According to HSE06, Ge at a substitutional site neighboring interstitial C in diamond (C) (charge -1, spin 1/2, about Cs symmetry, nucleus: C with 4 C at 1.38 to 1.55 Å, 1.38 Å from the atom with the most spin) has a principal ¹³C hyperfine coupling constant of smallest magnitude of -21.9 MHz, a middle principal component of the carbon-13 HFC tensor (ordered by magnitude) of -22.8 MHz, an A(¹³C) principal value (largest in magnitude) of -27.5 MHz and a core spin-polarisation contribution to the ¹³C Fermi contact term of 2.94 MHz.